r2SCAN+rVV10 predicts that the etch step (*O)2SiF2 + H(g) → (*O)SiHF2 + *O• (H• breaking the Si-O back bond, from the Si side; once the site has reacted with 1 HF) on hydroxylated α-cristobalite SiO2(101) with 4.9 single silanols per nm² (simulation cell with a 1.63 nm² cross-section parallel to the surface) has a Bader charge of the reacting O atom at the transition state of -1.21 e, a Bader charge of the reacting Si atom at the transition state of 3.29 e and a Bader charge of the reacting H atom at the transition state of -0.61 e.

HSE06 on r2SCAN geometries predicts that a hydroxyl's O at interstitial H (charge -1; with two electrons trapped on metals) in amorphous In-Ga-Zn oxide (In:Ga:Zn = 4:1:1) (remark: such values missed their lab check; a learned potential made the glass; some sites may ionize in a larger cell; some sites aren't minima in HSE06; some sites include a lasting rearrangement of the glass; most sites are probably less stable than at charge +1) has a size of the quadrupole coupling C_Q of ¹⁷O (mean over the 4 sites where it's bonded to 3 In) of 5.45 MHz and a ¹⁷O NMR quadrupolar coupling magnitude abs(C_Q), averaged over the 3 sites with 1 O–In and 1 O–Ga bonds each of 6.44 MHz.

r2SCAN+rVV10 gives adsorbed N2H4 on clean RuAl(110) (undissociated, 1.00 molecules/nm²) a shortest interfacial N-Ru bond, adsorbate N to substrate Ru of 2.21 Å, a largest Δd(N-N) on adsorption of 0.045 Å and a largest N-H bond length change, adsorbed minus free molecule of 0.006 Å.

a mean-field microkinetic model on rev-vdW-DF2 (worse than guessing on published processes) predicts that thermal ALD of CoSi on Co/Si-terminated CoSi(100) from CoCp(CO)2, then SiH3Cl (doses: 10 Pa for 2 s then 100 Pa for 10 s, with 5 s purges) (remark: this model missed its lab check; growth from the precursor alone may be false; the model has no sink for the precursor's carbon, so any that stays limits growth; some by-products' volatility is assumed; no growth of CoSi, with solid SiC favoured; that may be false, as this functional puts deposition too far uphill; not yet steady) has a net Co GPC at 200 °C of 0.00 atoms/nm², a net Si GPC at 200 °C of 0.00 atoms/nm², a net Co GPC at 300 °C of 0.011 atoms/nm² and a net Si GPC at 300 °C of 0.021 atoms/nm².

RPBE + defect scattering theory gives interstitial B in ZrSi2 in Cmcm (remark: not checked against measurements) a direction-averaged residual resistivity per atomic percent in the dilute limit of 33.9 μΩ cm per at.%.

ωB97M-V//ωB97X-D3(BJ) predicts that the gas-phase dissociation SiH2(NiPr2)⁻ → SiH2⁻ + NiPr2 (remark: not checked against measurements) has an energy change on dissociation at 0 K of 3.00 eV.

r2SCAN on HSE06 geometries gives the Si_Hf–N_O pair in monoclinic hafnium(IV) oxide in #14 (charge 0, spin 1/2, on the O site with 4 Hf at a mean 2.20 Å, about C1 symmetry, nucleus: O with 3 Hf at 2.03 to 2.11 Å, 2.62 Å from the atom with the most spin) (remark: this charge is never the stable one) a ¹⁷O NQCC of -1.24 MHz and a spin density integrated over the atom's Voronoi cell of 0.011 electrons.

ωB97M-V//ωB97X-D3(BJ) gives the gas-phase dissociation CH2=CHCN⁻ → CH2CCN⁻ + H (parent molecule: acrylonitrile) (remark: not checked against measurements; more diffuse functions might bind the anion more; the ion is at best metastable; a dipole-bound anion wouldn't show in this basis) an energy change on dissociation at 0 K of 2.48 eV.

PBEsol ΔSCF on r2SCAN+rVV10 geometries gives a Ru atom (in C7H5O2Ru; bonded to 7 C, and to 2 Ru of the surface) of reacted RuCpEt(CO)2 (split into C7H5O2Ru (on Ru) and C2H5 (on Ru)) on Ru(0001), with a quarter layer of O in hcp hollows (2×2) (coverage 0.99 per nm²) (remark: not checked against measurements; other products may be lower; less sure for a transition metal in a compound) a core-level Ru 3d5/2 binding-energy shift (relative to Ru bonded to 8 C in gaseous RuCpEt(CO)2, after adding the adsorbate-free surface's work function) of -1.47 eV.

PBEsol on rescaled r2SCAN geometries gives a freestanding 0.67 nm thick membrane with (010) surface orientation, made of nickel monosilicide in #62 (4 monolayers, 300 K, transport along [100]) (remark: not checked against measurements) a G_ball/W (ΔEF = -0.2 eV) of 5.22 G₀/nm, a G_ball/W (ΔEF = -0.1 eV) of 5.84 G₀/nm, a G_ball/W (ΔEF = +0.1 eV) of 5.51 G₀/nm and a G_ball/W (ΔEF = +0.2 eV) of 4.91 G₀/nm.

r2SCAN gives the C-H pair (interstitial C and interstitial H) in CuAl2 in I4/mcm (θ phase structure, 96-site supercell, 2.95 Å apart, sharing no host neighbours, C beside 4 Al, H beside 2 Al) a V_rel(pair) − ΣV_rel(isolated defects) of -1.5 Å^3, a greatest distance moved by a host atom of 0.23 Å, a q_Bader(C) of -2.59 e, a minimum C-Al distance of 1.96 Å, a q_Bader(H) of -0.93 e and a minimum H-Al distance of 1.70 Å.

r2SCAN on HSE06 geometries predicts that V_Si in disilicon dinitride oxide in #36 (charge +1, spin 1/2, about C1 symmetry, nucleus: N with 3 Si at 1.72 to 1.74 Å, 2.48 Å from the atom with the most spin) (remark: the state is in doubt; in a test radical the isotropic part was over 25% off the all-electron value) has an isotropic part of the nitrogen-14 hyperfine tensor of 16.3 MHz and a ¹⁴N dipolar HFCC A_dip (A∥ = A_iso + 2A_dip) of 12.3 MHz.

ωB97M-V predicts that the gas-phase reaction VBr4 + NH3 → VBr3(NH2) + HBr (remark: not checked against measurements; the barrier from the reactants' complex may be much higher) has an enthalpy of activation at 298 K (one step, relative to separated reactants) of 69.6 kJ mol⁻¹, a Δ‡G (one step, 298 K, 1 bar, from separated reactants) of 111 kJ mol⁻¹, a Δ‡G (one step, 500 K, 1 bar, from separated reactants) of 140 kJ mol⁻¹, a Δ‡G (one step, 700 K, 1 bar, from separated reactants) of 169 kJ mol⁻¹ and an entropic term ΔS‡ of the one-step barrier at 298 K and 1 bar, measured from separated reactants of -137 J/(mol K).

rev-vdW-DF2 predicts that lone iron atom on a free-standing one-layer 1H-TaS2 membrane with one missing S atom in the top face (adatom arriving from the upper side, at its relaxed position) has a QTAIM charge of Fe of 0.20 e, a Hirshfeld spin moment of Fe of 2.84 μB, a net spin moment of 3.1 μB, a minimum Fe–S distance of 2.35 Å and a minimum Fe–Ta distance of 2.56 Å.

r2SCAN gives an In atom (neighbours O at 2.09, 2.09, 2.10, 2.14 and 2.34 Å; nearest metal Zn at 2.90 Å; 2.5 Å from the defect) at an O vacancy (charge +1; the missing O was bonded to 2 In and 2 Zn; nearest metals In at 2.0 Å, Zn at 2.0 Å, In at 2.5 Å, Zn at 2.7 Å and Zn at 3.1 Å) in amorphous mixed oxide of indium, gallium and zinc in the atomic proportions 5:1:6 (remark: not checked against measurements; a learned potential made the glass; it may ionize in a larger cell; this method's Ga and In couplings were 30 to 70% too small in two measured radicals; the isotropic part lacks core polarization; this form is never the stable one in HSE06) a ¹¹⁵In isotropic hyperfine coupling constant of 457 MHz, a smallest-magnitude principal value of the ¹¹⁵In hyperfine tensor of 444 MHz, an intermediate-magnitude principal value of the ¹¹⁵In hyperfine tensor of 446 MHz and an A_max(¹¹⁵In) (hyperfine principal value of largest magnitude) of 481 MHz.

HSE06 gives polar orthorhombic (Pca21) Hf0.5Zr0.5O2 (σ = 0, Hf16Zr16O64 SQS (one configuration), monodomain, direction 1 = longest axis, direction 3 = +P defined from the fluorite structure) (remark: not checked against measurements) a d33 of -1.7 pm/V, a d31 of -4.0 pm/V, a d32 of -1.9 pm/V, a d15 of -3.5 pm/V, a d24 of 6.2 pm/V and a film piezoelectric modulus d33,f under substrate clamping, along c of -3.32 pm/V.

B3LYP-D4/C-PCM with 12 explicit outer waters predicts that aqueous [SbCl3(H2O)] (seesaw, singlet) has a ⟨d(Sb–Cl)⟩ of 2.469 Å, a Sb–water bond distance (avg.) of 2.416 Å, a nHB donated to outer-shell waters of 2 and a total number of HBs accepted from the outer solvating waters of 2.

scalar-relativistic PBE0 gives a two-atom system of uncharged Ar and Fe in free space (collision: head-on, energy: CM frame, electronic state: lowest found) (remark: not checked against measurements) an apsis of the collision at 1000 eV of 0.4834 Å and an apsis of the collision at 3000 eV of 0.3241 Å.

PBEsol gives the V_C–Ga_C pair in carbon in #227 (ground-state configuration along the migration path) (remark: depends on the cell's size; the same calculation in r2SCAN missed its lab check) a lowest eigenvalue of the elastic dipole tensor in charge state -2, with the Fermi level at the VBM (positive for lattice expansion) of -10.9 eV, a second-largest principal value of the elastic dipole tensor Pij at q = -2 with the Fermi level at the valence band edge (positive sign for expansion) of 29.3 eV and a maximum principal elastic dipole, charge -2, EF − E_VBM = 0 (positive for expansion) of 29.3 eV.

ωB97M-V//PBE0-D3(BJ) gives the gas-phase reaction Ti(OMe)3(OEt) → Ti(OH)(OMe)3 + C2H4 (remark: not checked against measurements) a ΔH_298K for the reaction of 63.1 kJ mol⁻¹, a ΔGr at 298 K and 1 bar of 14 kJ mol⁻¹, a ΔGr at 500 K and 1 bar of -22 kJ mol⁻¹ and a ΔGr at 700 K and 1 bar of -59 kJ mol⁻¹.

r2SCAN+rVV10 predicts that Pca21-phase Hf0.5Zr0.5O2 doped with 12.5% La and 6.25% Ce (cation-site basis) and containing 3.12% compensating O vacancies (O-site basis) (zero stress, one Hf13Zr13La4Ce2O62 special quasirandom structure (SQS)) (remark: the polar phase is strongly distorted) has an average Z*_Born(La) of 4.26 e, an average Z*_Born(Hf) of 5.27 e, an average Z*_Born(Zr) of 5.32 e, an average Z*_Born(Ce) of 5.28 e and an average Z*_Born(O) of -2.67 e.

RPBE//rev-vdW-DF2 predicts that the reaction AlHCl2* → AlHCl* + Cl* on Al/Co-terminated CoAl(110) (remark: this method puts whole depositions too far uphill) has a reaction energy at infinite separation of the adsorbed species of -0.17 eV.

PBEsol on HSE06 geometries predicts that a Si dangling bond (backed by two Si and one O) (charge +1; 1.0 Å into the Si from the Si/SiO2 interface at the channel's upper face; nearest its centre are Si at 0.0 Å, O at 1.6 Å and Si at 2.3 Å) in a stack of Hf0.5Zr0.5O2/SiO2 on Si(001) (remark: atoms' shifts narrowly missed their lab check; one small model of the interface) has an initial-state shift in the 1s binding energy of one oxygen atom caused by the defect centered 3.3 Å away of 0.27 eV, an initial-state shift in the 2p binding energy of one silicon atom caused by the defect centered 3.3 Å away of 0.50 eV, an initial-state shift in the 1s binding energy of one oxygen atom caused by the defect centered 3.6 Å away of 0.20 eV, a change in Si 2p binding energy on introducing the defect (initial-state model, 3-atom average at 3.8 Å from the defect centre) of 0.33 eV, a change in Si 2p binding energy on introducing the defect (initial-state model, single-atom value, 3rd highest among 3 kinds of site 3.9 Å from the defect centre) of 0.15 eV and an initial-state Si 2p binding-energy shift caused by the defect (mean over 2 atoms 3.9 Å from the defect's centre, the 2nd highest in value of 3 sorts there) of 0.30 eV.

r2SCAN ΔSCF gives a Zn atom (with a share of the trapped electrons; neighbours O at 1.91, 1.92, 1.97 and 2.17 Å; nearest metal Zn at 2.74 Å; 2.82 Å from the defect) at an O vacancy (charge 0; the missing O was bonded to 4 Zn; nearest metals Zn at 1.5 Å, Zn at 1.8 Å, Zn at 1.9 Å, Zn at 2.8 Å and Zn at 3.3 Å) in amorphous mixed oxide of indium, gallium and zinc in the atomic proportions 1:1:4 (remark: not checked against measurements; a learned potential made the glass) a Zn 2p core-level binding energy shift relative to the Zn average in the defect-free film of 0.18 eV.